Computed values

When the K_Sn–Ga_Sn pair in tetragonal SnO is calculated with DFT-HSE06, the binding energy (positive if they attract) (Ga_Sn(+1) + K_Sn(-1) → Ga_Sn–K_Sn(0)) is 0.47 eV and the binding energy (positive if they attract) (Ga_Sn(-1) + K_Sn(-1) → Ga_Sn–K_Sn(-2)) is -0.07 eV. When the Li_Al–B_Al pair in 2H-AlN is calculated with DFT-r2SCAN (remark: the host may rearrange around B_Al–Li_Al(+2)), the binding energy (positive if they attract) (B_Al(+1) + Li_Al(+1) → B_Al–Li_Al(+2)) is -0.01 eV. We ran DFT-r2SCAN on the N_Ge–Ga_Ge pair in diamond-cubic Ge and found that its binding energy (positive if they attract) (Ga_Ge(-1) + N_Ge(+1) → Ga_Ge–N_Ge(0)) is 0.82 eV. We ran PBE0 on the O_i–Si_Hf pair in hafnium oxide (HfO2) (space group Pca21, No. 29) and found that its binding energy (positive if they attract) (Si_Hf(+1) + O_i(0) → Si_Hf–O_i(+1)) is 1.19 eV, its binding energy (positive if they attract) (Si_Hf(0) + O_i(0) → Si_Hf–O_i(0)) is 0.96 eV and its binding energy (positive if they attract) (Si_Hf(0) + O_i(-2) → Si_Hf–O_i(-2)) is 1.05 eV.